When the gas-phase silylation reaction Sb(N(CH3)2)3 + Si2H6 → Sb(N(CH3)2)2(SiH3) + SiH3N(CH3)2 is calculated with PW6B95-D3(BJ)//ωB97X-D3(BJ) (remark: not checked against measurements), the ΔH_rxn at 298 K is -45.3 kJ mol⁻¹.
We ran r2SCAN+rVV10//rev-vdW-DF2 on CCF3* → CCF2* + F* on Rh(100) (remark: not checked against measurements) and found that its ΔE_rxn (species adsorbed separately) is -0.01 eV.
When the reaction Al(CH3)3(g) → Al(CH3)2* + CH3* (dissociative adsorption) at two atoms of one trimer (bare As and bare As) on (111)B-oriented InAs with a clean 2×2 surface (cell cross-section 1.92 nm² parallel to the surface) is calculated with rev-vdW-DF2//r2SCAN+rVV10 (remark: not checked against measurements; other bonds change too), the reaction energy ΔE, separated reactants → product is 0.57 eV.
When an ordered monolayer of the alcohol C8H18O (R-OH → RO* + H*, R = octyl, H* on a surface anion) on clean β-Ga2O3(010) (2.91 × 10¹⁴ molecules/cm², 2 per cell) is calculated with rev-vdW-DF2 (remark: this kind of calculation missed its lab check; such tilts were far too large; includes a rearrangement of the surface), the average cant angle of the tails, measured from the surface normal is 59.5 °.
We ran harmonic transition-state theory on r2SCAN+rVV10//rev-vdW-DF2 on the elementary step Ru(cyclo[CH2CHCHCHCHCH])(ads) → Ru(ads) + cyclo[CH2CHCHCHCHCH](ads) on Ru(10-15) at an O precoverage of 11.8 nm⁻² (1.35 nm² of surface per periodic cell) (remark: the same calculation in rev-vdW-DF2 missed its lab check on clean surfaces' barriers; the layer rearranges into a higher form than its reference, and a lower one may exist; an adsorbed state may be short-lived; the barrier may be too high, as the path starts above the reactants' lowest state; the search may have missed a lower arrangement of the layer; a lower path may have been missed; only an estimate, as no saddle converged) and found that its common logarithm of the rate constant of the back reaction in s⁻¹ per site, at 300 °C and unit coverages is 1.4.
When an F atom (bonded to C, and to La of the surface) of intact adsorbed hexafluoroacetylacetone (enol) on pristine (0001) facet of hexagonal-phase La2O3 (adsorbate coverage of 0.83 per nm²) is calculated with HSE06 ΔSCF on r2SCAN+rVV10 geometries (remark: not checked against measurements; a little less sure, as it converged slowly), the core-level F 1s binding-energy shift relative to F bonded to C in gaseous Hhfac, a mean over 3 such atoms is -1.73 eV.
We ran rev-vdW-DF2 on a bilayer of SnSSe (S-Sn-Se from the bottom) on ZrSe2 sliding from AbC AbC to AbC BcA stacking (sites lettered from the bottom, anions in capitals, strained to a common lattice) (remark: not checked against measurements; rough, as the gap is nearly or fully closed; sensitive to the choice of valence shells) and found that its interlayer binding energy, AbC AbC stacking is 19.47 meV Å⁻², its E_b for sliding from AbC AbC stacking is 34.73 meV per unit cell, its sliding barrier per unit area out of AbC AbC stacking is 2.832 meV Å⁻², its interlayer sliding barrier out of the AbC BcA stacking is 6.28 meV per unit cell and its peak interlayer shear stress (AbC AbC start) is 536 MPa.
We ran r2SCAN with a full core hole on an O atom (neighbours Zn at 1.96 Å (which has 4 O), In at 2.15 Å (5 O), In at 2.15 Å (4 O), Zn at 2.21 Å (5 O); 2.2 Å from the defect) at an O vacancy (charge +2; the missing O was bonded to 1 In and 3 Zn; nearest metals Zn at 2.0 Å, Zn at 2.1 Å, Zn at 2.5 Å, In at 2.8 Å and In at 2.9 Å) in indium zinc oxide (amorphous, 1 In per 2 Zn) (remark: such values missed their lab check; a learned potential made the glass; includes a lasting rearrangement of the glass) and found that its O K-edge XANES onset shift (same atom, with defect minus without) is 0.33 eV and its O K-edge NEXAFS centroid shift referenced to the same atom without the defect is -0.16 eV.
When the band of the Si-O stretch of O bonded to La and Si (the lower in wavenumber of 2 such; one mode per cell) at the reacting site after the step La-O-H* + Hf(NMe2)4 → La-O-Hf(NMe2)3* + HNMe2 (earlier: LaCp3 binds at O-H and loses Cp as CpH, then H2O replaces the grafted group's Cp with OH, releasing CpH (twice)) on α-cristobalite SiO2(101) surface with 4.9 single silanol groups per nm² (cell covering 1.6 square nanometres) is calculated with rev-vdW-DF2 (remark: such values missed their lab check in r2SCAN+rVV10; other bonds also changed, which the equation doesn't show; the product may have lower forms), the harm. freq. is 962 1/cm.
We ran binary-encounter-Bethe (BEB) theory on G0W0 levels//ωB97X-D3(BJ) on gaseous TeBr (name: tellurium monobromide) (remark: this method missed its lab check) and found that its maximum of the total ionization cross section σ_ion(E) for electron collisions is 10.1 Å².
When Mo substituting for Si near the interface of amorphous SiO2 on single-layer MoS2 (distance to interface 2 = 4.2 Å, in a-SiO2, O coordination number 4) is calculated with HISS (remark: one site in one model; shallow levels aren't counted), the stable charge state with the Fermi level at the VBM of monolayer MoS2 is 1 e and the most stable charge state for E_F at the CBM of single-layer MoS2 is 0.00 e.
When an ordered monolayer of the carboxylic acid C7H5F9O2 (R-COOH → RCOO* + H*, R = 1H,1H,2H,2H-perfluorohexyl, H* on a surface anion) on adsorbate-free GaN(10-10) is calculated with BEEF-vdW on rev-vdW-DF2 geometries (remark: this kind of calculation missed its lab check), the SAM packing density with the lowest energy per adsorbate (2.03 vs 2.43 vs 3.04) is 3.04 molecules/nm².
We ran G0W0@ωB97X-D3(BJ)//ωB97X-D3(BJ) on gaseous TeMe(vinyl) (name: methyl(vinyl)tellurium) (remark: not checked against measurements) and found that its ionization energy of occupied level 8, counted from the highest, degenerate levels grouped is 15.7 eV, its ionization energy of occupied level 9, counted from the highest, degenerate levels grouped is 17.9 eV, its ionization energy of occupied level 10, counted from the highest, degenerate levels grouped is 19.9 eV, its ionization energy of occupied level 11, counted from the highest, degenerate levels grouped is 23.0 eV and its ionization energy of occupied level 12, counted from the highest, degenerate levels grouped is 24.4 eV.
When the protonolysis reaction SiBr2F2(g) + HF(g) → SiBrF3(g) + HBr(g) is calculated with transition-state theory with Eckart tunneling on PW6B95-D3(BJ)//ωB97X-D3(BJ) (remark: the same calculation in ωB97M-V missed its lab check on rates), the log₁₀ of the rate coefficient in cm³ molecule⁻¹ s⁻¹ at 100 °C in the high-pressure limit is -27.7, the log₁₀ of the rate coefficient in cm³ molecule⁻¹ s⁻¹ at 200 °C in the high-pressure limit is -24.6, the log₁₀ of the rate coefficient in cm³ molecule⁻¹ s⁻¹ at 300 °C in the high-pressure limit is -22.6 and the log₁₀ of the rate coefficient in cm³ molecule⁻¹ s⁻¹ at 400 °C in the high-pressure limit is -21.1.
We ran DFT-HSE06 on an O vacancy near the interface in Hf0.5Zr0.5O2/SiO2/Si(001) (0.6 Å into the amorphous SiO2 from interface 2, the first interface of SiO2 with Hf0.5Zr0.5O2, at a site bonded to 2 Si) (remark: one site in one model; one charge is only metastable; not converged with the cell's size; this method missed its lab check; includes rebonding) and found that its ΔQ between the relaxed geometries of charge states +2 and 0 is 20.9 amu^½ Å.
When an H atom (neighbours Zn at 1.87 Å (which has 3 O), In at 2.00 Å (5 O); nearest O at 2.38 and 2.55 Å) at an O vacancy with one H 2.1 Å away (charge -1; as H on metal; the missing O was bonded to 2 In and 2 Zn; the metals nearest to the vacant site are In at 1.4 Å, Zn at 2.2 Å, Zn at 2.6 Å, Zn at 2.7 Å and In at 2.7 Å) in amorphous mixed oxide of indium, gallium and zinc in the atomic proportions 5:1:6 is calculated with LAK on r2SCAN geometries (remark: such values missed their lab check, which had only other elements; a learned potential made the glass; the structure isn't a minimum in HSE06; it may ionize in a larger cell; metals trap two of the electrons, and in HSE06 such forms are almost never as stable as charge +1), the quadrupolar coupling C_Q(²H) is 0.040 MHz and the asymmetry η_Q of the quadrupole coupling tensor is 0.11.